Relaxed structures from a DFT study of the reaction NH2(g) + H* → NH3(g) (abstraction by a radical) at a surface Si atom on H-covered 3C-SiC(001)-2×1

They can include metastable forms and reference structures, such as a clean host or a free molecule. Learned potentials proposed many of the starting structures, and made any amorphous part.

A slab (C48H34NSi64, net moment 1 μB), relaxed in r2SCAN+rVV10 with the first 48 atoms held:
147
Lattice="12.311 0 0 0 12.311 0 0 0 25" pbc="T T F"
H 1.539 1.739 6
H 4.617 1.739 6
H 7.694 1.739 6
H 10.772 1.739 6
H 1.539 4.416 6
H 4.617 4.416 6
H 7.694 4.416 6
H 10.772 4.416 6
H 1.539 7.895 6
H 4.617 7.895 6
H 7.694 7.895 6
H 10.772 7.895 6
H 1.539 10.572 6
H 4.617 10.572 6
H 7.694 10.572 6
H 10.772 10.572 6
Si 1.539 1.21 7.393
Si 4.617 1.21 7.393
Si 7.694 1.21 7.393
Si 10.772 1.21 7.393
Si 1.539 4.946 7.393
Si 4.617 4.946 7.393
Si 7.694 4.946 7.393
Si 10.772 4.946 7.393
Si 1.539 7.365 7.393
Si 4.617 7.365 7.393
Si 7.694 7.365 7.393
Si 10.772 7.365 7.393
Si 1.539 11.101 7.393
Si 4.617 11.101 7.393
Si 7.694 11.101 7.393
Si 10.772 11.101 7.393
C 0 1.539 8.399
C 3.078 1.539 8.399
C 6.156 1.539 8.399
C 9.233 1.539 8.399
C 0 4.617 8.399
C 3.078 4.617 8.399
C 6.156 4.617 8.399
C 9.233 4.617 8.399
C 0 7.694 8.399
C 3.078 7.694 8.399
C 6.156 7.694 8.399
C 9.233 7.694 8.399
C 0 10.772 8.399
C 3.078 10.772 8.399
C 6.156 10.772 8.399
C 9.233 10.772 8.399
Si 3.089 0 9.524
Si 6.143 0 9.524
Si 9.246 0 9.525
Si 12.299 0 9.524
Si 3.086 3.077 9.452
Si 6.148 3.078 9.454
Si 9.241 3.078 9.454
Si 12.303 3.077 9.452
Si 3.088 6.155 9.522
Si 6.141 6.156 9.519
Si 9.248 6.156 9.519
Si 12.301 6.155 9.522
Si 3.086 9.234 9.452
Si 6.147 9.233 9.454
Si 9.241 9.233 9.454
Si 12.302 9.234 9.452
C 1.539 3.078 10.53
C 7.694 3.086 10.541
C 1.539 9.233 10.53
C 7.694 9.225 10.541
C 1.539 0 10.573
C 4.617 0 10.625
C 7.694 0 10.577
C 10.772 0 10.626
C 4.617 3.073 10.581
C 10.771 3.073 10.581
C 1.539 6.155 10.579
C 4.616 6.155 10.622
C 7.694 6.156 10.571
C 10.773 6.155 10.622
C 4.617 9.238 10.581
C 10.771 9.238 10.581
Si 1.539 1.552 11.618
Si 7.694 1.554 11.62
Si 1.539 4.599 11.62
Si 7.694 4.618 11.621
Si 1.539 7.712 11.62
Si 7.694 7.693 11.621
Si 1.539 10.76 11.618
Si 7.694 10.757 11.62
Si 4.611 1.547 11.711
Si 10.777 1.547 11.711
Si 4.608 4.598 11.694
Si 10.78 4.598 11.694
Si 4.608 7.713 11.694
Si 10.78 7.713 11.694
Si 4.612 10.764 11.711
Si 10.777 10.764 11.711
C 0.021 1.544 12.756
C 3.057 1.544 12.755
C 6.171 1.543 12.756
C 9.218 1.543 12.756
C 0.01 4.603 12.756
C 3.068 4.603 12.756
C 6.175 4.615 12.757
C 9.214 4.615 12.757
C 0.01 7.708 12.756
C 3.068 7.708 12.756
C 6.175 7.696 12.757
C 9.214 7.696 12.757
C 0.02 10.767 12.756
C 3.057 10.766 12.755
C 6.171 10.768 12.756
C 9.218 10.768 12.756
Si 0.35 0 13.781
Si 2.728 0 13.781
Si 6.505 0 13.782
Si 8.884 0 13.782
Si 0.35 3.074 13.798
Si 2.728 3.074 13.798
Si 6.506 3.068 13.787
Si 8.883 3.068 13.786
Si 0.375 6.156 13.754
Si 2.703 6.156 13.754
Si 6.132 6.155 13.753
Si 9.257 6.156 13.753
Si 0.349 9.237 13.798
Si 2.728 9.237 13.797
Si 6.506 9.243 13.787
Si 8.883 9.243 13.787
N 7.695 6.155 14.771
H 5.179 6.155 14.873
H 10.212 6.156 14.871
H 3.441 0 15.085
H 5.799 0 15.09
H 9.59 0 15.09
H 11.948 0 15.086
H 3.453 3.074 15.097
H 5.782 3.098 15.09
H 9.607 3.098 15.09
H 11.936 3.074 15.097
H 3.226 6.156 15.142
H 12.163 6.156 15.143
H 3.453 9.236 15.096
H 5.782 9.214 15.09
H 9.606 9.213 15.091
H 11.935 9.237 15.097
H 7.696 5.339 15.389
H 7.695 6.971 15.39
